Calculated properties

monoclinic ordered Mg0.75Zn0.25O [C2/c] / TPSS (remark: doubtful: it includes the strain energy of another functional's geometry) / ΔE_f -2.47 eV per atom
chalcopyrite cadmium germanium diarsenide / PBEsol / ΔE_f -0.05 eV per atom; vs measured: formation enthalpy -64.8 kJ/mol
HfRu2IrO8 [C2/m] / RPBE (remark: doubtful: it includes the strain energy of another functional's geometry) / ΔE_f -1.35 eV per atom
orthorhombic Y2PCl2F [Pmmm] / BLYP (remark: doubtful: it includes the strain energy of another functional's geometry) / ΔE_f -2.18 eV per atom
monoclinic Nb2HfN3 [C2/m] / PET-MAD-S 1.6 (machine-learned potential) / ΔE_f -1.43 eV per atom
rhombohedral ordered Cd0.75Zn0.25Se0.25Te0.75 [R3m] / SCAN (remark: doubtful: it includes the strain energy of another functional's geometry) / ΔE_f -0.51 eV per atom
orthorhombic ordered PbHf0.5Ti0.5O3 [Pmm2] / LDA (remark: doubtful: it includes the strain energy of another functional's geometry) / ΔE_f -2.73 eV per atom
orthorhombic ScTaO4 (scandium orthotantalate) [Pnc2] / SevenNet-l3i5 (machine-learned potential) / ΔE_f -3.17 eV per atom
tetragonal NiRh4Al5 [P4/m] / PBEsol / ΔE_f -0.99 eV per atom
tetragonal ordered Ba0.75Sr0.25Zr0.5Hf0.5O3 [I4mm] / PBEsol / ΔE_f -3.39 eV per atom
monoclinic ZrTa2C3 [C2/m] / PBE / ΔE_f -0.78 eV per atom
trigonal ordered CdS0.5Se0.5 [P3m1] / r2SCAN / ΔE_f -0.77 eV per atom
trigonal ordered Si0.25Ge0.75 [P3m1] / PET-MAD-S 1.6 (machine-learned potential) / ΔE_f 0.01 eV per atom
tetragonal Ca2BiTaO6 [P4/mmm] / PBEsol / ΔE_f -2.23 eV per atom
orthorhombic Pt3AlPb2I2 [Imm2] / r2SCAN+rVV10 (remark: doubtful: it includes the strain energy of another functional's geometry) / ΔE_f -0.27 eV per atom
RhPtAl2 [C2/m] / PET-OMat-S (machine-learned potential) / ΔE_f -0.77 eV per atom
orthorhombic FeV2O5 [Cmcm] / PBE+U / ΔE_f -2.25 eV per atom
NaCl-type yttrium monosulphide / PW91 / ΔE_f -2.17 eV per atom
trigonal Fe3Co2Ni [P-3m1] / r2SCAN (remark: doubtful: it includes the strain energy of another functional's geometry) / ΔE_f -0.12 eV per atom
tetragonal Ge3Sb5 [P4mm] / PET-MAD-S 1.6 (machine-learned potential) / ΔE_f 0.21 eV per atom
monoclinic GaAl2Sb3 [Cm] / PET-OMAD-S (machine-learned potential) / ΔE_f -0.12 eV per atom
L10 FeNi [P4/mmm] / LDA (remark: doubtful: it includes the strain energy of another functional's geometry) / ΔE_f -0.03 eV per atom
hexagonal Au2V3S6Te [P-62m] / PBEsol / ΔE_f -0.79 eV per atom
cubic KMo2O4 [Fd-3m] / PBE (remark: not the ground state; doubtful: it includes the strain energy of another functional's geometry) / ΔE_f -1.54 eV per atom